GGA-PBEsol gives TiAl2PbO6 (#123) (in the unit cell of PbAl2HfO6) (remark: doubtful) an electron band mass of 1.14 m_e. PET-OMat-S (machine-learned potential) predicts that Al2PtTi (#31) has a G_H of 42.37 GPa and a polycrystalline Young's modulus (Hill) of 114.9 GPa. DFT-LDA predicts that NiCoFe2 (#123) has a cell volume per atom of 10.1 A^3/atom. RPBE predicts that SrBaP4O12 (#10) has an electron band mass of 0.55 m_e. GGA-PBE gives AlCo2CuO4 (#12) (at 12 gigapascals) a lattice constant a of 11.58 Å, a lattice parameter b of 2.807 Å, a lattice parameter c of 4.834 Å, a D_calc of 5.812 g/cm3, a mean nearest-neighbour distance of 1.873 Å and a shortest Cu–neighbor distance in the first coordination shell of 1.884 Å. GGA-PBEsol gives Sn2Al2FeMn (#115) ((001)-plane biaxial strain: -1.2%) a strain perpendicular to the (001) plane of 0.754 %. optB86b-vdW predicts that Pb2NbRuO6 (P4/mmm) (remark: doubtful: it includes the strain energy of another functional's geometry) has a formation energy from the elements of -1.74 eV atom⁻¹. GFN1-xTB (tight binding) gives GaAl5As6 (Pmm2) (-1.5% biaxial strain in the (001) plane) a cell volume per atom of 21.8 A^3/atom.